First-principles data

Si2GeO6 (space group C222, #21)
functional: WC
remark: doubtful: it includes the strain energy of another functional's geometry
alloy formation enthalpy from the P6222 parent compounds SiO2 and GeO2: 3.964 meV/atom